DFT results

gaseous NbOCl, name: chlorooxoniobium; ωB97M-V//ωB97X-D3(BJ); cation relaxation energy (E_relaxed − E_neutral geometry) -0.15 eV; ΔE_relax (anion, neutral geometry → anion geometry) -0.19 eV
gaseous GeMeBr2, name: dibromo(methyl)germanium; ωB97M-V//ωB97X-D3(BJ); cation relaxation energy (E_relaxed − E_neutral geometry) -1.07 eV; ΔE_relax (anion, neutral geometry → anion geometry) -0.85 eV